Simulation summary

compound	space group	case	theory	remark	result
OH⁻-mediated Si–N bond breaking in the Si(NH₂)₂F-NHSiH₃ cluster model of silicon nitride in water	-	with 6 extra explicit water molecules and 1 M etchant, via an associative route	ωB97M-V/C-PCM//B3LYP-D4	this method missed its lab check; ωB97M-V's Si-N barriers are far below those from measured etch rates	Gibbs energy barrier at 25 °C (largest rise from the reactants or any minimum reached first) 47.6 kJ/mol; log10 of the Eyring rate per bond in s⁻¹ (25 °C, 1 mol/L of etchant) 4.5
(1̄11) facet of monoclinic HfO₂ hydroxylated to 2.3 terminal and 2.3 bridging OH sites per nm²	-	band of the Ru-C stretch of CH bonded to two C and Ru (mixed with the antisymmetric Hf-O stretch of O bonded to three Hf and Ru; symmetric Hf-O stretch of O bonded to two Hf and Ru; one mode per cell) at the reacting site after the step O-H* + RuCp2 → O-Ru(C5H5)* + CpH, cell area 1.3 nm²	rev-vdW-DF2	the product may have lower forms	mean length of the stretching bonds 2.151 Å
a-In-Ga-O (cation ratio In:Ga = 1:5)	-	O atom (bonded to 1 In and 3 Ga; to 1 In and 2 Ga without the defect; 3.92 Å from the defect) at an O vacancy (charge +2; the missing O was bonded to 3 Ga; nearest metals Ga at 1.9 Å, Ga at 2.2 Å, Ga at 2.8 Å, Ga at 3.0 Å and Ga at 3.3 Å)	LAK on r2SCAN geometries	such values missed their lab check; a learned potential made the glass; includes a lasting rearrangement of the glass	quadrupole coupling C_Q of ¹⁷O -2.03 MHz
amorphous In-Ga-Zn oxide (In:Ga:Zn = 1:4:1)	-	O atom (bonded to 3 Ga; to 4 Ga without the defect; 3.64 Å from the defect) at an O vacancy (charge +2; the missing O was bonded to 2 Ga and 1 Zn; nearest metals Ga at 1.6 Å, Ga at 2.4 Å, Zn at 2.7 Å, Ga at 3.0 Å and Ga at 3.5 Å)	r²SCAN	such values missed their lab check; a learned potential made the glass; includes a lasting rearrangement of the glass	quadrupole coupling C_Q of ¹⁷O 6.05 MHz; field-gradient asymmetry η 0.12
CH₃OH* → CH₃O* + H*, Ir(111), 2.5 Me-amd nm⁻² precoverage	-	1.61 nm² cell, Me-amd: N,N'-dimethylacetamidinate	RPBE//rev-vdW-DF2	any barrier to entering the layer is left out	energy of the transition state relative to the gas-phase reactant 0.87 eV
hydrolysis of B-N in B(OH)₂-NHBH₂ (boron nitride cluster model) in aqueous solution	-	associative route in pure H₂O, 3 explicit waters in addition to the reactants	DLPNO-CCSD(T)/CBS//B3LYP-D4 plus ωB97M-V/SMD solvation	this method missed its lab check; a lower path may exist	log10 of the Eyring rate per bond in s⁻¹ (25 °C, in pure water) -6.2
first transition state (TS1) of Si–O bond cleavage by H2O, assisted by H₃PO₄, in the SiH₂(GeH₃)-OH cluster model of SiGe in water	-	3 further explicit waters, etchant at 1 mol/L, associative path; at this point: Si-O forms and H transfer	B3LYP-D4/C-PCM	-	Si-O distance (bond to the leaving group) 1.743 Å; magnitude of the imaginary frequency 441 cm-1; Si-O distance (forming bond) 2.604 Å; angle between the forming bond and the bond to the leaving group 173 degrees
OH⁻-mediated Si–N bond breaking in the SiF₃-NHSiH₃ cluster model of silicon nitride in water	-	with 2 extra explicit water molecules and 1 M etchant, via an associative route	DLPNO-CCSD(T)/CBS//B3LYP-D4 plus ωB97M-V/SMD solvation	this method missed its lab check; in ωB97M-V/SMD it lies below a neighboring minimum, so is no barrier from that side	Gibbs energy of the third transition state relative to the separated reactants (Si-N breaks and H transfer, 25 °C) -22.2 kJ/mol
amorphous SiO₂ (4.1 F nm⁻²)	-	etch step (*O)2SiF2 + Cl(g) → (*O)SiClF2 + *O• (Cl• breaking the Si-O back bond, from the Si side; once the site has reacted with 1 HF), Si site with initial d(Si–F) = 1.56, 1.57 Å and d(Si–O) = 1.60, 1.60 Å, 1.45 nm² supercell	rev-vdW-DF2//r2SCAN+rVV10	not checked against measurements; one patch of a glass that a learned potential made; one site of one small amorphous model; the surface is metastable, as it has a lower form; without the halogen atom's spin-orbit coupling	adsorption energy before reaction (negative if bound) -0.36 eV
chlorine substituted for molybdenum at the (103)[010] symmetrical tilt grain boundary in C11b-structured MoSi₂	-	substitutional at the most compressed Mo site, one solute per 0.99 nm²	r²SCAN	not checked against measurements	segregation energy from a substitutional site in bulk MoSi2 (negative if bound) -0.15 eV
a-In-Ga-O (cation ratio In:Ga = 2:1)	-	O atom (of a hydroxyl; neighbours In at 2.15 Å (which has 5 O), In at 2.30 Å (7 O), In at 2.56 Å (7 O); H at 0.967 Å; 0.97 Å from the defect) at interstitial H (charge -1; as a hydroxyl; nearest metals In at 2.6 Å, In at 2.6 Å, Ga at 2.8 Å, Ga at 2.9 Å and In at 2.9 Å)	r²SCAN	not checked against measurements; a learned potential made the glass; it may ionize in a larger cell; metals trap two of the electrons, and in HSE06 such forms are almost never as stable as charge +1; includes a lasting rearrangement of the glass; without the cell's charged background, about 0.2 eV higher per unit of positive charge; with the core hole its sign may differ	initial-state O 1s binding-energy shift (relative to its element's mean in the defect-free film) -0.04 eV; initial-state O 1s binding-energy shift (relative to the same atom without the defect) 0.47 eV
MoC	P-6m2	Na migration by the vacancy mechanism, on Mo's site, paired with a vacancy of Mo	r²SCAN	-	Bader charge of Na (in the lowest state) 0.78 e; magnetic moment of Na (in the lowest state) 0 μB; relaxation volume (in the lowest state) -1.7 Å³; shortest Na-C distance (in the lowest state) 2.40 Å; shortest Na-Mo distance (in the lowest state) 2.66 Å
C11b-WSi₂ (112)[11̄0] STGB with interstitial B	-	solute in its most stable interstitial site, area per solute 0.82 nm²	r²SCAN	not checked against measurements	segregation energy from an interstitial site in bulk WSi2 (negative if bound) -1.86 eV
β-Ga2O3	C2/m	K on Ga's site, charge -1, spin 1/2, on the Ga site with 6 O at a mean 2.00 Å, about C1 symmetry, nucleus: O with 2 Ga at 1.91 to 2.08 Å and 1 K at 2.35 Å, with the most spin	DD-PBE0 on HSE06 geometries	this charge is never the stable one	isotropic ¹⁷O hyperfine coupling a -63.2 MHz; axial ¹⁷O hyperfine coupling b (A∥ = a + 2b) -127 MHz; quadrupole coupling eQVzz/h of ¹⁷O -13.3 MHz; net spin on the atom (in its Voronoi cell) 0.842 electrons
aqueous [Au(SO4)(OH)]²⁻	-	linear, singlet, ligand bound by 1 sulfuryl O; ligand, in any protonation state: sulfate	B3LYP-D4/C-PCM with no outer waters	-	O-H bond length of the most positive H 0.969 Å; zero-point energy 75.4 kJ/mol; coordination number of Au 2
4H-SiC	P63mc	As on Si's site next to B on C's site, on the quasi-cubic site of C and the quasi-cubic site of Si, net spin 1 μB at charge +1 and 0 μB at charge 0	r²SCAN	one charge would lose its carrier to a band	mass-weighted displacement ΔQ between the charge states (+1/0) 0.45 amu^½ Å; largest displacement of an atom between the charge states (+1/0) 0.04 Å
monoclinic P21/c Hf₀.₅Zr₀.₅O₂ with 3.12% cation-site Zn doping and 1.56% of O sites vacant for charge compensation	-	in-plane lattice fixed to the polar phase's (111) plane at +2% biaxial strain, most stable orientation of this phase, one Zr₁₆Hf₁₅ZnO₆₃ special quasirandom structure	HSE06 on r2SCAN+rVV10 geometries	not checked against measurements	highest filled level relative to the polar Pca21 film's (aligned at the anions) -0.11 eV; lowest empty level relative to the polar Pca21 film's (aligned at the anions) -0.10 eV
atomic H adsorbed on Si-terminated IrSi(011) (axes b < a < c) precovered with 8.9 CH₃ per nm²	-	surface cell area 1.57 nm²	RPBE//rev-vdW-DF2	the same calculation in rev-vdW-DF2 missed its lab check on clean surfaces; the layer has a lower arrangement that the search missed	formation energy (against H2(g)) -0.44 eV; change in adsorption energy from the clean surface (positive if weaker) -0.21 eV
otherwise hydrogen-covered silicon (110) surface	-	reaction SiH2Cl2(g) → SiHCl2* + H* (dissociative adsorption) at two top atoms that face each other across a trough (bare Si and bare Si), 1.25 nm² surface cell	transition-state theory on r2SCAN+rVV10	this method missed its lab check on barriers; a barrierless path may exist	log10 of the rate of crossing the barrier in s⁻¹ (from the gas at 1 Torr, per free site, 400 °C) 3.1; log10 of the rate of crossing the barrier in s⁻¹ (from the gas at 1 Torr, per free site, 600 °C) 2.8; log10 of the rate of crossing the barrier in s⁻¹ (from the gas at 1 Torr, per free site, 800 °C) 2.7; log10 of the rate of crossing the barrier in s⁻¹ (from the gas at 1 Torr, per free site, 1000 °C) 2.7
Na impurity at the Σ9 (114)[11̄0] symmetric tilt grain boundary in body-centered cubic Mo	-	0.84 nm² per solute atom	PBEsol	the same calculation in r2SCAN missed its lab check	segregation energy from a substitutional site in bulk Mo (negative if bound) (most stable site) -1.59 eV
reaction HCOOH* → HCO* + OH* on Ru(0001) precovered with 3.1 Me-amd per nm²	-	1.59 nm² cell, Me-amd: N,N'-dimethylacetamidinate	harmonic transition-state theory on rev-vdW-DF2	this method missed its lab check on clean surfaces' barriers; any barrier to entering the layer is left out	log10 of the reaction probability per collision from the gas (300 °C, if the layer doesn't block it) -5.0
(0001) surface of GaN with three quarters of the topmost gallium atoms capped by NH₂ and the remainder by NH₃	-	etch step *Ga + *NH2 + HF(g) + HF(g) → *Ga-F + HF(g) + NH3(g) (HF turning NH2 into NH3, with a second HF as the proton's relay), 1.05 nm² surface cell	r2SCAN+rVV10	not checked against measurements; includes a rearrangement after desorption; the polar slab has an unscreened field	desorption energy of both gaseous products -0.54 eV
bare Ag(111)	-	ordered monolayer of the carboxylic acid C7H5F9O2 (R-COOH → RCOO* + ½ H2, R = 1H,1H,2H,2H-perfluorohexyl), 2.78 molecules per nm², 1 per cell	optB88-vdW on rev-vdW-DF2 geometries	not checked against measurements; noisy by about 0.05 eV	work function of the uncoated surface 4.79 eV
sapphire (aluminum oxide)	-	La_{Al}–La_{Al} complex, charge -1, spin 1/2, about C1 symmetry, nucleus: La with 10 O at 2.18 to 3.04 Å, part of the defect and with the most spin	PBEsol on HSE06 geometries	-	net spin on the atom (in its Voronoi cell) 0.235 electrons